{"compound": "germanium", "system": "Hg_Ge, at the measured lattice, charge -1, spin 1/2, about Cs symmetry, nucleus: Ge with 4 Ge at 2.43 to 2.46 Å, 6.26 Å from the atom with the most spin", "method": "HSE06", "remark": "probably depends on the cell's size; sensitive to the k-mesh; the isotropic part lacks core polarization", "⁷³Ge Fermi contact hyperfine interaction [MHz]": -2.92, "⁷³Ge anisotropic hf coupling A_aniso (A∥ = A_iso + 2A_aniso) [MHz]": -1.08}